DFT results

Calculations on decomposition of adsorbed Al(CH3)Cl to adsorbed AlCl and adsorbed CH3 on Al/Ir-terminated IrAl(110) with RPBE//rev-vdW-DF2 (remark: no saddle was found on the path) yield a barrier along the proposed path, relative to the adsorbed reactant of 0.47 eV. Calculations on MoOCl_ads → MoO_ads + Cl_ads on silicon-terminated Mo5Si3(110) with r2SCAN+rVV10//rev-vdW-DF2 (remark: the same calculation in rev-vdW-DF2 missed its lab check; no saddle, and the path may rise further) yield a barrier along the proposed path, relative to the adsorbed reactant of 0.21 eV.